{"formula": "Au1 La1 Pd2", "sg": "#166", "xc": "WC", "remark": "doubtful: it includes the strain energy of another functional's geometry", "formation energy per atom [eV atom⁻¹]": -0.66}
{"formula": "Ag2CoSnS4", "sg": "I-42m", "case": "-0.8% biaxial strain in the (100) plane", "xc": "r2SCAN+rVV10", "magnetic moment [μ_B/atom]": 0.00}